GeSb2Se4 (space group I-4m2, No. 119) by WC => V/N 26.0 A^3/atom